DFT results

Ca<sub>2</sub>MgGaN<sub>3</sub> in Cm was studied in DFT-r2SCAN, where its maximum thickness-extensional electromechanical coupling coefficient k_t² equals 4.7 %, its maximum longitudinal piezoelectric strain coefficient d equals 8.9 pC/N, its largest e<sub>33</sub> over all crystal orientations equals 1.31 C/m2, its maximum piezoelectric voltage constant g<sub>33</sub> over all directions equals 42.4 mV m/N, its piezoelectric d coefficient for hydrostatic loading equals 11.4 pC/N and its maximum shear-mode piezoelectric charge constant among all cuts equals 21.6 pC/N.
KBi<sub>2</sub>ScO<sub>6</sub> in R3 was studied in DFT-r2SCAN, where its maximum thickness-extensional electromechanical coupling coefficient k_t² equals 9.4 %, its maximum longitudinal piezoelectric strain coefficient d equals 10.0 pC/N, its largest e<sub>33</sub> over all crystal orientations equals 1.49 C/m2, its maximum piezoelectric voltage constant g<sub>33</sub> over all directions equals 57.3 mV m/N, its piezoelectric d coefficient for hydrostatic loading equals 12.4 pC/N and its maximum shear-mode piezoelectric charge constant among all cuts equals 17.0 pC/N.
Within DFT-r2SCAN, Ca<sub>4</sub>BiSbO in I4mm is found to have a maximum thickness-extensional electromechanical coupling coefficient k_t² of 17.5 %, a maximum longitudinal piezoelectric strain coefficient d of 30.3 pC/N, a largest e<sub>33</sub> over all crystal orientations of 1.62 C/m2, a maximum piezoelectric voltage constant g<sub>33</sub> over all directions of 125.1 mV m/N, a piezoelectric d coefficient for hydrostatic loading of 18.0 pC/N and a maximum shear-mode piezoelectric charge constant among all cuts of 28.1 pC/N.
SrCa2PN in Cc was studied in DFT-r2SCAN, where its maximum thickness-extensional electromechanical coupling coefficient k_t² equals 12.2 %, its maximum longitudinal piezoelectric strain coefficient d equals 22.8 pC/N, its largest e<sub>33</sub> over all crystal orientations equals 1.86 C/m2, its maximum piezoelectric voltage constant g<sub>33</sub> over all directions equals 73.1 mV m/N, its piezoelectric d coefficient for hydrostatic loading equals 14.2 pC/N and its maximum shear-mode piezoelectric charge constant among all cuts equals 26.4 pC/N.
Within DFT-r2SCAN, S2I2 in C2 is found to have a maximum thickness-extensional electromechanical coupling coefficient k_t² of 45.3 %, a maximum longitudinal piezoelectric strain coefficient d of 89.3 pC/N, a largest e<sub>33</sub> over all crystal orientations of 0.99 C/m2, a maximum piezoelectric voltage constant g<sub>33</sub> over all directions of 520.4 mV m/N, a piezoelectric d coefficient for hydrostatic loading of 115.4 pC/N and a maximum shear-mode piezoelectric charge constant among all cuts of 162.2 pC/N.